DFT results

Within DD-r2SCANH, AlGeO<sub>3</sub> (space group P-31m) is found to have a theoretical bandgap of 6.44 eV.

Ca<sub>2</sub>HfZrSbP<sub>3</sub> (space group Pm) (under an applied pressure of 1 GPa) was studied in DFT (r2SCAN), where its d<sub>max</sub> from Hf to its first coordination shell equals 2.873 Å and its volumetric change equals -1.262 %.